DFT results

r²SCAN run on 4H-SiC (P63mc) with In on 0.781% of the C sites (3.8×10²⁰ cm⁻³), periodic array of neutral dopants, site beside 4 Si (hexagonal), at the undoped r2SCAN lattice, site symmetry 3m (remark: not checked against measurements; another form is close in energy, and other methods may prefer it) finished: mean NN distance d_NN of In = 2.286 Å, shortest In nearest-neighbor distance = 2.274 Å, d_max(In–NN) = 2.290 Å, In off-center displacement = 0.04 Å, total magnetic moment per dopant = 0.99 Bohr magnetons, mean bond distance between the atom to be replaced and its first neighbours in the perfect host crystal = 1.886 Å
r²SCAN run on ZnTe:In (F-43m, N_In = 2.8×10²⁰ cm⁻³, 1.56% of Zn sites), ordered array of neutral impurities with -43m local symmetry, at the pure host's r2SCAN+rVV10 lattice parameters (remark: not checked against measurements) finished: mean NN distance d_NN of In = 2.893 Å, In off-center displacement = 0.00 Å, total magnetic moment per dopant = 0.91 Bohr magnetons, mean bond distance between the atom to be replaced and its first neighbours in the perfect host crystal = 2.633 Å